Simulation summary

The vacancy-Si pair (Va_Ga–Si_Ga) in wurtzite gallium mononitride (P63mc) (charge -2, C1 symmetry, local vibrational mode: the 3rd highest of 6 found about its light atoms, mainly a stretch of N-Si) was studied in r2SCAN meta-GGA (remark: the defect has a further local mode, which wasn't calculated; may lie within the host's longitudinal optical band), where its modal KE fraction (N neighbour, 1.80 Å from defect Si) equals 0.34, its kinetic energy distribution (KED) fraction for the Si atom in the defect equals 0.13, its modal KE fraction (N neighbour, 1.79 Å from defect Si) equals 0.08 and its fractional contribution to the mode kinetic energy from a N atom in the neighbourhood of the defect equals 0.06.
W on In's site next to interstitial O in bixbyite In2O3 (Ia-3) (charge +1, C1 symmetry, local vibrational mode: the 2nd highest of 5) was studied in r2SCAN meta-GGA, where its modal KE fraction (O neighbor, 2.39 Å from defect O) equals 0.44, its kinetic energy distribution (KED) fraction for the O atom in the defect equals 0.22, its modal KE fraction (O neighbor, 2.31 Å from defect O) equals 0.08, its modal KE fraction (O neighbor, 2.51 Å from defect O) equals 0.08, its modal KE fraction (O neighbor, 2.59 Å from defect O) equals 0.04 and its angle of the mode eigenvector to a ⟨110⟩ axis at the defect's oxygen atom equals 16 degrees.
The Si-Si pair (Si_Zr–Si_Zr) in monoclinic zirconium(IV) oxide (charge 0, C1 symmetry, local vibrational mode: the 2nd highest of 3) was studied in r2SCAN meta-GGA, where its fraction of the mode's kinetic energy on the defect Si atom that is closer to its nearest O equals 0.37, its proportion of the vibrational mode's kinetic energy carried by an O neighbour 1.65 Å away from the Si of the defect (greater share of 2 such neighbours) equals 0.21, its modal KE fraction (O neighbour, 1.67 Å from defect Si) equals 0.21, its modal KE fraction (O neighbour, 1.66 Å from defect Si) equals 0.06, its fractional contribution to the mode's kinetic energy from the smaller contributor of 2 oxygen atoms 1.65 Å from the defect's silicon equals 0.04 and its modal KE fraction (O neighbour, 1.76 Å from defect Si) equals 0.02.
O on P's site next to O on P's site in zinc-blende InP (F-43m) (charge +2, C2v symmetry, local vibrational mode: the 2nd highest of 6, shared by the defect's O and O) was studied in r2SCAN meta-GGA (remark: the structure may be metastable in r2SCAN), where its mode kinetic energy fraction on the second of the defect's two O atoms equals 0.45, its KE(O)/KE(mode) for one of the defect's two O atoms equals 0.42 and its angular deviation from ⟨110⟩ of the motion of the other atom of the defect's oxygen pair equals 0 degrees.
The B-B pair (B_Si–B_C) in 3C-carborundum (F-43m) (3C polytype, charge +1, C3v symmetry, local vibrational mode: the 2nd highest of 2, mostly of atoms other than the defect's B and B, 2-fold degenerate, in a phonon gap) was studied in r2SCAN meta-GGA (remark: may depend on the cell's size and k-points), where its fractional contribution to the mode kinetic energy from a C neighbour 1.64 Å away from the B of the defect equals 0.20, its greater of the fractional contributions to the mode kinetic energy from the 2 C neighbours 1.65 Å away from the B of the defect equals 0.20, its squared amplitude of the normalised mass-weighted eigenvector on a C atom 1.65 Å from the defect B, smaller of 2 such values equals 0.20 and its fractional contribution to the mode kinetic energy from the defect's boron closest to carbon equals 0.09.
Within r2SCAN meta-GGA, N on O's site next to Si on Y's site in cubic Y2O3 (Ia-3) (charge -2, C1 symmetry, local vibrational mode: the 3rd highest of 3, mainly a stretch of O-Si) is found to have a modal KE fraction (O neighbour, 1.75 Å from defect Si) of 0.39, a kinetic energy distribution (KED) fraction for the Si atom in the defect of 0.19, a fractional contribution to the mode kinetic energy from an O atom in the neighbourhood of the defect of 0.10, a kinetic energy distribution (KED) fraction for the N atom in the defect of 0.03 and a modal KE fraction (O neighbour, 1.73 Å from defect Si) of 0.02.
Within r2SCAN meta-GGA, the vacancy-O pair (Va_Al–O_As) in zinc-blende aluminium arsenide (F-43m) (charge -2, C3v symmetry, local vibrational mode: the 3rd highest of 4, in a phonon gap) is found to have a kinetic energy distribution (KED) fraction for the O atom in the defect of 0.49, a kinetic energy distribution (KED) fraction for the most strongly contributing of 3 Al atoms located 1.93 Å from the defect O of 0.07, a mode kinetic energy fraction on Al at 1.93 Å from the defect O atom (2nd highest value among 3 such neighbors) of 0.07, a mode kinetic energy fraction on Al at 1.93 Å from the defect O atom (3rd highest value among 3 such neighbors) of 0.07, a fraction of the mode's kinetic energy on a nearby As atom (largest contribution among 3 such atoms) of 0.07 and a modal KE fraction (nearby As, 2nd highest value of 3) of 0.07.
Within r2SCAN meta-GGA, the N-Sc pair (N_i–Sc_Al) in wurtzite aluminium nitride (charge 0, Cs symmetry, local vibrational mode: the only one, mainly a stretch of N-N) is found to have a modal KE fraction (N neighbor, 1.35 Å from defect N) of 0.50, a kinetic energy distribution (KED) fraction for the N atom in the defect of 0.48 and an angle of the mode eigenvector to the crystallographic c axis at the defect's nitrogen atom of 83 degrees.
The Li-C pair (Li_Ga–C_O) in β-gallium sesquioxide (C2/m) (charge +2, at a 6-fold site of Ga, 3-fold site of O and a 4-fold site of O, C1 symmetry, local vibrational mode: the highest of 3, mainly a stretch of O-C) was studied in r2SCAN meta-GGA (remark: the structure may be metastable in r2SCAN), where its kinetic energy distribution (KED) fraction for the C atom in the defect equals 0.66, its modal KE fraction (O neighbour, 1.28 Å from defect C) equals 0.29 and its modal KE fraction (O neighbour, 1.30 Å from defect C) equals 0.04.
Within r2SCAN meta-GGA, Ag on Zn's site next to Al on Zn's site in wurtzite ZnO (P63mc) (charge 0, C1 symmetry, local vibrational mode: the 2nd highest of 8) is found to have a kinetic energy distribution (KED) fraction for the Al atom in the defect of 0.37, a proportion of the vibrational mode's kinetic energy carried by an O neighbour 1.79 Å away from the Al of the defect (greater share of 2 such neighbours) of 0.30, a fractional contribution to the mode's kinetic energy from the smaller contributor of 2 oxygen atoms 1.79 Å from the defect's aluminum of 0.25 and an angle of the mode eigenvector to the crystallographic c axis at the defect's aluminum atom of 90 degrees.
Within r2SCAN meta-GGA, the H-N pair (H_i–N_C) in cubic diamond (carbon) (charge +1, C3v symmetry, local vibrational mode: the only one, mainly a stretch of N-H) is found to have a kinetic energy distribution (KED) fraction for the H atom in the defect of 0.97 and an angle of the mode eigenvector to a ⟨111⟩ axis at the defect's hydrogen atom of 0 degrees.
The Re-N pair (Re_W–N_Se) in 2H-tungsten(IV) selenide (2H polytype, at the measured lattice, charge 0, Cs symmetry, local vibrational mode: the 2nd highest of 4) was studied in r2SCAN meta-GGA, where its kinetic energy distribution (KED) fraction for the N atom in the defect equals 0.97, its fractional contribution to the mode kinetic energy from a W neighbour 2.01 Å away from the N of the defect equals 0.02 and its angle of the mode eigenvector to the crystallographic c axis at the defect's nitrogen atom equals 72 degrees.